gaseous Sb(OH)2 / PBE0-D3(BJ) / Sb-O bond length (central atom to ligand) 1.963 Å / q(Sb) of the central atom, IAO 0.96 e / QTAIM charge on the central Sb 1.26 e
neutral H atom interacting with a neutral Fe atom in vacuum, lowest state found, referenced to the free atoms / scalar-relativistic LDA (remark: not checked against measurements) / interaction potential at an internuclear distance of 0.25 Å 392.6 eV / interaction potential at an internuclear distance of 0.3 Å 257.8 eV / interaction potential at an internuclear distance of 0.35 Å 173.5 eV / interaction potential at an internuclear distance of 0.4 Å 119.5 eV / interaction potential at an internuclear distance of 0.45 Å 84.04 eV / interaction potential at an internuclear distance of 0.5 Å 60.24 eV